DFT results

According to ωB97M-V/SMD//B3LYP-D4, the aqueous cleavage of the Nb-N bond of NbO(OH)2-NHNbO(OH)2 (a cluster model of the oxidised surface of a nitride of Nb) by HF2⁻ (3 further explicit waters, etchant at 1 mol/L, a path on which the metal first binds the new group) (remark: this method missed its lab check; the vibrations don't confirm a saddle; the metal has fewer neighbors than in many solids, so may react far more easily than its film; the metal may hold too few waters; ωB97M-V's barriers on metals are below measured ones; forms with a further bridge, which can be much lower, were left out) has an in vacuo electronic energy contribution to the free energy of activation at 25 °C of 73.5 kJ mol⁻¹, an implicit solvation term in ΔG‡ (25 °C) of -30.5 kJ mol⁻¹, a ZPE contribution to ΔG‡ at 25 °C of -6.8 kJ mol⁻¹, a thermal enthalpy term ΔH‡_therm of the Gibbs energy of activation at 25 °C of 0.3 kJ mol⁻¹ and an activation entropy term −TΔS‡ at 25 °C of -2.0 kJ mol⁻¹.
According to ωB97M-V/SMD//B3LYP-D4, the wet-etch step in which aqueous HF2⁻ and NH4⁺ together break the Si-O bond of the SiO2 model Si(OSiH3)(OH)2-OH (3 additional explicit water molecules, 1 M preassociated etchant, associative pathway) (remark: this method missed its lab check) has an in vacuo electronic energy contribution to the free energy of activation at 25 °C of -34.1 kJ mol⁻¹, an implicit solvation term in ΔG‡ (25 °C) of 13.3 kJ mol⁻¹, a ZPE contribution to ΔG‡ at 25 °C of 9.9 kJ mol⁻¹, a thermal enthalpy term ΔH‡_therm of the Gibbs energy of activation at 25 °C of -3.9 kJ mol⁻¹ and an activation entropy term −TΔS‡ at 25 °C of 61.1 kJ mol⁻¹.
At the ωB97M-V/SMD//B3LYP-D4 level, the aqueous cleavage of the Si-Si bond of SiH(NH2)2-SiH3 (a cluster model of silicon-rich nitride) by water (3 further explicit waters, in pure water, associative path) (remark: this method missed its lab check) shows an in vacuo electronic energy contribution to the free energy of activation at 25 °C of 45.0 kJ mol⁻¹, an implicit solvation term in ΔG‡ (25 °C) of -11.4 kJ mol⁻¹, a ZPE contribution to ΔG‡ at 25 °C of -3.2 kJ mol⁻¹, a thermal enthalpy term ΔH‡_therm of the Gibbs energy of activation at 25 °C of -1.7 kJ mol⁻¹ and an activation entropy term −TΔS‡ at 25 °C of 45.9 kJ mol⁻¹.
According to ωB97M-V/SMD//B3LYP-D4, the oxidative attack of H2O2 on the Ge–Sn bond of the GeH2(OH)–SnH3 cluster model of GeSn in water (reactants plus 3 explicit H2O, etchant conc. 1 M, multistep oxidative route) (remark: this method missed its lab check) has an in vacuo electronic energy contribution to the free energy of activation at 25 °C of 82.7 kJ mol⁻¹, an implicit solvation term in ΔG‡ (25 °C) of 5.9 kJ mol⁻¹, a ZPE contribution to ΔG‡ at 25 °C of -5.1 kJ mol⁻¹, a thermal enthalpy term ΔH‡_therm of the Gibbs energy of activation at 25 °C of 4.2 kJ mol⁻¹ and an activation entropy term −TΔS‡ at 25 °C of 40.5 kJ mol⁻¹.
At the ωB97M-V/SMD//B3LYP-D4 level, aqueous Ga-O scission with the HF/H3O⁺ pair as the etchant (GaF2(H2O)-OGa(OH)2(H2O) cluster for Ga2O3) (reactants plus 3 explicit H2O, preformed etchant complex conc. 1 M, incoming group attaches to the metal first) (remark: this method missed its lab check; the metal has fewer neighbors than in many solids, so may react far more easily than its film; the metal may hold too few waters; ωB97M-V's barriers on metals are below measured ones; forms with a further bridge, which can be much lower, were left out) shows an in vacuo electronic energy contribution to the free energy of activation at 25 °C of 115.4 kJ mol⁻¹, an implicit solvation term in ΔG‡ (25 °C) of -55.2 kJ mol⁻¹, a ZPE contribution to ΔG‡ at 25 °C of -10.2 kJ mol⁻¹, a thermal enthalpy term ΔH‡_therm of the Gibbs energy of activation at 25 °C of 0.7 kJ mol⁻¹ and an activation entropy term −TΔS‡ at 25 °C of -2.8 kJ mol⁻¹.